{"formula": "HfMoS₃Te", "sg": "P3m1", "xc": "DFT (r2SCAN)", "density of states within about 0.2 eV of the Fermi level [states/eV per atom]": 0.303}
{"formula": "In₃Y₂SbTe₆", "sg": "Cm", "xc": "N12-SX", "calculated band gap [eV]": 0.92}
{"formula": "HfAuAl", "sg": "P-6m2", "xc": "hybrid DFT (HSE06)", "volume [Å³ per atom]": 17.9}
{"formula": "In5N2PSb2", "sg": "Cm", "xc": "DFT-PBEsol", "density of states within about 0.4 eV of the Fermi level [states/eV per atom]": 0.184}